First-principles data

Formula	System	Method	Remark	Result
Rh/TiN/Rh trilayer of fcc Rh(111) and Ti-terminated rock-salt TiN(111), 7 atomic planes thick	listed from the bottom up, matched at 9:7:9 surface cells, strained by up to 1.2%, each crystal's close-packed rows turned from the last one's by 19° then 19°, the two leads twinned	RPBE	the same calculation in r2SCAN missed its lab check; an idealized interface	work of adhesion (between the TiN and the upper Rh) 4.67 J/m²
the coincidence interface of Mo(110) with Ti(0001)	matched at 15:14 surface cells, rotated by 0.4°, Ti strained by 1.4% and -0.6%	r2SCAN meta-GGA	this method missed its lab check; an idealized interface; the partner has distorted	work of adhesion 4.78 J/m²
hcp ruthenium(0001) / CsCl-structured NiAl(110)	listed from the bottom up, matched at 11:6 surface cells, strained by up to 1.7%, close-packed rows parallel	r2SCAN meta-GGA	this method missed its lab check; an idealized interface	work of adhesion (between the lower Ru and the upper NiAl) 4.10 J/m²
the fcc Cu(111) / 7 atomic planes of bcc Mo(110) / fcc Cu(111) junction	listed from the bottom up, matched at 10:8:10 surface cells, strained by up to 1.1%, each crystal's close-packed rows turned from the last one's by 6° then 6°, the two leads aligned	r2SCAN meta-GGA	this method missed its lab check; an idealized interface	work of adhesion (between the Mo and the upper Cu) 3.59 J/m²
fcc Ir(111)/CsCl-type IrAl(110) interface	listed from the bottom up, matched at 15:8 surface cells, strained by up to 1.9%, close-packed rows parallel	DFT (PBEsol)	the same calculation in r2SCAN missed its lab check; an idealized interface	work of adhesion (between the lower Ir and the upper IrAl) 4.33 J/m²
fcc Cu(111) / Lu-terminated CrB-type LuSi(010) junction	listed from the bottom up, matched at 6:2 surface cells, strained by up to 3%, close-packed rows parallel	RPBE	the same calculation in r2SCAN missed its lab check; an idealized interface	work of adhesion (between the lower Cu and the upper LuSi) 1.79 J/m²
metal stack of fcc Rh(111), 7 atomic planes of hexagonal close-packed Ru(0001), and fcc Rh(111)	listed from the bottom up, strained by up to 0.4%, close-packed rows parallel, the two leads twinned	RPBE	the same calculation in r2SCAN missed its lab check; an idealized interface	work of adhesion (between the Ru and the upper Rh) 4.25 J/m²
hcp Ru(0001) / Ta-terminated CuAl2-type Ta2Si(110) junction	listed from the bottom up, matched at 13:4 surface cells, strained by up to 1.8%, each crystal's close-packed rows turned from the last one's by 15°	r2SCAN meta-GGA	this method missed its lab check; an idealized interface; a lower structure may exist	work of adhesion (between the lower Ru and the upper Ta2Si) 4.43 J/m²
bcc-W(110)/rs-TaN(111)/bcc-W(110) with an Ta-terminated, 3-atomic-layer TaN film	listed from the bottom up, matched at 6:5:6 surface cells, strained by up to 1.3%, each crystal's close-packed rows turned from the last one's by 19° then 19°	r2SCAN meta-GGA	this method missed its lab check; an idealized interface	work of adhesion (between the TaN and the upper W) 5.53 J/m²
fcc Cu(111) / Pnma Rh2Si(010) junction	listed from the bottom up, matched at 14:2 surface cells, strained by up to 2.7%, close-packed rows parallel	RPBE	the same calculation in r2SCAN missed its lab check; an idealized interface	work of adhesion (between the lower Cu and the upper Rh2Si) 2.19 J/m²
L12 Al3Sc(111) / C11b WSi2(110) junction	listed from the bottom up, matched at 4:7 surface cells, strained by up to 2%, each crystal's close-packed rows turned from the last one's by 10°	r2SCAN meta-GGA	this method missed its lab check; an idealized interface	work of adhesion (between the lower Al3Sc and the upper WSi2) 2.52 J/m²
the C54 TiSi2(001) / CsCl-type IrAl(110) junction	listed from the bottom up, matched at 5:8 surface cells, strained by up to 1.2%, each crystal's close-packed rows turned from the last one's by 23°, with a the shortest axis and c the longest	DFT (PBEsol)	the same calculation in r2SCAN missed its lab check; an idealized interface	work of adhesion (between the lower TiSi2 and the upper IrAl) 3.11 J/m²
metal stack of fcc Cu(111), 7 atomic planes of hexagonal close-packed Ti(0001), and fcc Cu(111)	listed from the bottom up, matched at 4:3:4 surface cells, strained by up to 0.4%, each crystal's close-packed rows turned from the last one's by 30° then 30°, the two leads twinned	RPBE	the same calculation in r2SCAN missed its lab check; an idealized interface	work of adhesion (between the Ti and the upper Cu) 2.74 J/m²
N-terminated rock-salt TiN(111)/fcc Al(111) interface	listed from the bottom up, strained by up to 3%, close-packed rows parallel	r2SCAN meta-GGA	this method missed its lab check; an idealized interface	work of adhesion (between the lower TiN and the upper Al) 4.69 J/m²
Ir(111) under a methylated silica monolayer that faces it with 4 hydroxyl groups per Si8O12 cell	a model of a low-k dielectric	rev-vdW-DF2	not checked against measurements; an idealized interface	work of adhesion 0.226 J/m²
the fcc Rh(111) / CsCl-type RuSi(110) junction	listed from the bottom up, matched at 15:8 surface cells, strained by up to 1.1%, close-packed rows parallel	RPBE	the same calculation in r2SCAN missed its lab check; an idealized interface	work of adhesion (between the lower Rh and the upper RuSi) 3.21 J/m²
the bcc W(110) / 3 atomic planes of Ta-terminated rock-salt TaN(111) / fcc Cu(111) junction	listed from the bottom up, matched at 10:9:12 surface cells, strained by up to 4.1%, each crystal's close-packed rows turned from the last one's by 0° then 29°	RPBE	the same calculation in r2SCAN missed its lab check; an idealized interface	work of adhesion (between the lower W and the TaN) 5.69 J/m²; work of adhesion (between the TaN and the upper Cu) 3.19 J/m²
the coincidence interface of B20 CoSi(001) with Ta-terminated WC-type TaN(0001)	matched at 8:21 surface cells, rotated by 0°, TaN strained by -0.5% and -1.5%	r2SCAN+rVV10	the same calculation in r2SCAN missed its lab check; an idealized interface; the interface was relaxed in a higher electronic state; its electronic or magnetic state is unsure	work of adhesion 4.77 J/m²
the coincidence interface of Al3Sc(111) with N-terminated WC-type TaN(0001)	matched at 1:4 surface cells, rotated by 0°, TaN strained by -1.6% and -1.6%	r2SCAN meta-GGA	this method missed its lab check; an idealized interface; its electronic or magnetic state is unsure; the parted face is only metastable	work of adhesion 5.52 J/m²
fcc Cu(111) / fcc Rh(111) interface	the lowest in energy of 3 small samples, listed from the bottom up, matched at 13:12 surface cells, strained by up to 1.1%, each crystal's close-packed rows turned from the last one's by 16°, with about 25% of the atoms exchanged at random between the two interfacial planes	DFT (PBEsol)	the same calculation in r2SCAN missed its lab check; the mixing is imposed, and needn't be stable	work of adhesion (between the lower Cu and the upper Rh, including the energy of unmixing) 3.30 J/m²
N-terminated rock-salt TaN(111) / MnP-type NiSi(010) junction	listed from the bottom up, matched at 10:3 surface cells, strained by up to 1.7%, each crystal's close-packed rows turned from the last one's by 7°	RPBE	the same calculation in r2SCAN missed its lab check; an idealized interface	work of adhesion (between the lower TaN and the upper NiSi) 0.80 J/m²
C2/m CuAl(010) / 4 atomic planes of hcp Ru(0001) / C2/m CuAl(010) junction	listed from the bottom up, matched at 1:11:1 surface cells, strained by up to 3.5%, each crystal's close-packed rows turned from the last one's by 5° then 5°	DFT (PBEsol)	the same calculation in r2SCAN missed its lab check; an idealized interface	work of adhesion (between the Ru and the upper CuAl) 4.21 J/m²
the bcc Mo(110) / 7 atomic planes of bcc Ta(110) / bcc Mo(110) junction	listed from the bottom up, strained by up to 3.1%, close-packed rows parallel	DFT (PBEsol)	the same calculation in r2SCAN missed its lab check; an idealized interface	work of adhesion (between the Ta and the upper Mo) 6.14 J/m²
the hcp Ru(0001) / Zr-terminated CrB-type ZrSi(010) junction	listed from the bottom up, matched at 15:7 surface cells, strained by up to 2.1%, each crystal's close-packed rows turned from the last one's by 5°	RPBE	the same calculation in r2SCAN missed its lab check; an idealized interface	work of adhesion (between the lower Ru and the upper ZrSi) 3.00 J/m²
the fcc Cu(111) / hcp Ru(0001) junction	listed from the bottom up, matched at 16:13 surface cells, strained by up to 1.9%, each crystal's close-packed rows turned from the last one's by 14°	r2SCAN meta-GGA	this method missed its lab check; an idealized interface	work of adhesion (between the lower Cu and the upper Ru) 3.44 J/m²
bcc Mo(110) / δ-Ni2Si(010) junction	listed from the bottom up, matched at 9:2 surface cells, strained by up to 2.4%, each crystal's close-packed rows turned from the last one's by 6°	r2SCAN meta-GGA	this method missed its lab check; an idealized interface	work of adhesion (between the lower Mo and the upper Ni2Si) 4.12 J/m²
(110)-oriented all-bcc W/Ta/W sandwich with a spacer of 7 Ta monolayers	listed from the bottom up, strained by up to 2.7%, close-packed rows parallel	RPBE	the same calculation in r2SCAN missed its lab check; an idealized interface	work of adhesion (between the Ta and the upper W) 5.67 J/m²
bcc Nb(110) / bcc Mo(110) junction	listed from the bottom up, strained by up to 2.4%, close-packed rows parallel	RPBE	the same calculation in r2SCAN missed its lab check; an idealized interface	work of adhesion (between the lower Nb and the upper Mo) 4.89 J/m²
interface in the body-centred cubic W(110)/CsCl-type RuAl(110) stack	listed from the bottom up, matched at 11:6 surface cells, strained by up to 0.9%, each crystal's close-packed rows turned from the last one's by 9°	r2SCAN meta-GGA	this method missed its lab check; an idealized interface; it has moments that may be an artifact	work of adhesion (between the lower W and the upper RuAl) 4.83 J/m²
C54 TiSi2(001) / 4 atomic planes of hcp Ti(0001) / C54 TiSi2(001) junction	listed from the bottom up, matched at 7:19:7 surface cells, strained by up to 1.2%, each crystal's close-packed rows turned from the last one's by 11° then 11°, with a the shortest axis and c the longest	RPBE	the same calculation in r2SCAN missed its lab check; an idealized interface; a lower structure may exist	work of adhesion (between the Ti and the upper TiSi2) 3.26 J/m²
fcc Cu(111) / 1 atomic plane of rock-salt TiN(001) / fcc Cu(111) junction	listed from the bottom up, matched at 5:3:5 surface cells, strained by up to 2.3%, each crystal's close-packed rows turned from the last one's by 14° then 14°, the two leads aligned	r2SCAN meta-GGA	this method missed its lab check; an idealized interface	work of adhesion (between the TiN and the upper Cu) 1.67 J/m²
bcc W(110) / one sheet of 2H-MoS2 / bcc W(110) junction	listed from the bottom up, matched at 6:5:6 surface cells, strained by up to 1.2%, each crystal's close-packed rows turned from the last one's by 19° then 19°, taking the sheet's zigzag rows	r2SCAN+rVV10	the same calculation in r2SCAN missed its lab check; an idealized interface	work of adhesion (between the 2H-MoS2 and the upper W) 1.95 J/m²